compound	space group	functional	Voigt–Reuss–Hill shear modulus [GPa]	polycrystalline Young's modulus (Hill) [GPa]	elastic constant C11 [GPa]	elastic constant C12 [GPa]	elastic constant C13 [GPa]	elastic constant C33 [GPa]
PbSrLi2P2	P-3m1	SevenNet-l3i5 (machine-learned potential)	27.95	69.95	89.42	25.36	31.77	66.97
Zr2Hf2CN3	P3m1	SevenNet-l3i5 (machine-learned potential)	122.8	316.1	429.6	169.3	143.1	460.9